{"compound": "Ca3EuZr4O12", "space_group": "Pm, monoclinic", "method": "r2SCAN shifted to the HSE06 gap", "RI at 589 nm (almost normal to the bc plane)": 2.37, "b-axis refractive index at 589 nm": 2.40, "refractive index at 589 nm at 9° to the c axis": 2.47}